Sr₂In₂Sn₃ (space group C2/m) was studied in r²SCAN, where its N(EF) with SOC equals 0.38 per eV per atom.

Pd2Au3Al2 (space group C2/m) was studied in r²SCAN, where its N(EF) with SOC equals 0.26 per eV per atom.